Calculated properties

When the reaction Al(N(CH3)2)2I* → Al(N(CH3)2)2* + I* on Al/Sc-terminated Al3Sc(111) is calculated with harmonic transition-state theory on rev-vdW-DF2 (remark: this method missed its lab check on barriers; no saddle, as the path falls straight to the products), the log10 of the backward rate constant in s⁻¹ (300 °C, per site at unit coverages) is 9.4 and the log10 of the reaction probability per collision from the gas (300 °C) is 0.0.
When MoO₂F* dissociation to MoO₂* + F* on C/Mo(110) with 7.1 C atoms/nm² (surface cell area 1.12 nm²) is calculated with harmonic transition-state theory on RPBE//rev-vdW-DF2 (remark: the surface itself rearranges; the layer rearranges into a higher form than its reference, and a lower one may exist; the layer has a lower arrangement that the search missed; the barrier may be too high, as the path starts above the reactants' lowest state; the search may have missed a lower arrangement of the layer; may include a further rebuilding of the surface; DFT didn't follow the whole path), the log10 of the backward rate constant in s⁻¹ (300 °C, per site at unit coverages) is -4.4.
When the conversion of Al(CH₃CH(CH₂)CH₃)3* and Ti(CH₃)Cl₃* to Al(CH₃CH(CH₂)CH₃)3Cl* and Ti(CH₃)Cl₂* on aluminum-terminated γ-TiAl(110) is calculated with harmonic transition-state theory on RPBE//rev-vdW-DF2 (remark: may include the slab's own magnetism; the saddle is only one stage's, and another may be higher; DFT didn't follow the whole path), the log10 of the backward rate constant in s⁻¹ (300 °C, per site at unit coverages) is 11.4.
When SiH₂N(CH₃)₂_ads → SiHN(CH₃)₂_ads + H_ads on silicon-terminated tetragonal WSi₂(112) is calculated with harmonic transition-state theory on RPBE//rev-vdW-DF2 (remark: the surface itself rearranges), the log10 of the backward rate constant in s⁻¹ (300 °C, per site at unit coverages) is 7.8.
When the reaction Mo((CH3)3CN)(NH2)* → Mo((CH3)3CNH)(NH)* on Mo/N-terminated β-Mo2N(001) is calculated with harmonic transition-state theory on r2SCAN+rVV10//rev-vdW-DF2 (remark: the same calculation in rev-vdW-DF2 missed its lab check on barriers; a much lower path may exist), the log10 of the backward rate constant in s⁻¹ (300 °C) is -5.8.
When the reaction NH2* → NH* + H* on Ru(0001) precovered with 9.8 NH per nm² (1.02 nm² cell) is calculated with harmonic transition-state theory on r2SCAN+rVV10//rev-vdW-DF2 (remark: the same calculation in rev-vdW-DF2 missed its lab check on clean surfaces' barriers; the barrier may be too high, as the path starts above the reactants' lowest state), the log10 of the backward rate constant in s⁻¹ (300 °C, per site at unit coverages) is 3.4.
We ran harmonic transition-state theory on RPBE//rev-vdW-DF2 on the dissociation of adsorbed SiBrCl₃ into adsorbed SiBrCl₂ and adsorbed Cl on the Si-terminated (021) surface of C49-TiSi₂ (indexed with a < c < b) and found that its log10 of the backward rate constant in s⁻¹ (300 °C, per site at unit coverages) is -1.5 and its log10 of the reaction probability per collision from the gas (300 °C) is -14.9.
When Ta(CH₃O)₄(ads) → Ta(CH₃O)₃(ads) + CH₃O(ads) on TaSi₂(101̄2) with Si termination is calculated with harmonic transition-state theory on RPBE//rev-vdW-DF2 (remark: the surface itself rearranges), the log10 of the backward rate constant in s⁻¹ (300 °C, per site at unit coverages) is 4.9.